Simulation summary

Rb6O(AsO4)Cl [F-43m] | r2SCAN+rVV10 | average Bader charge of Rb: 0.82 e | average Bader charge of As: 2.76 e | average Bader charge of O: -1.36 e | average Bader charge of Cl: -0.88 e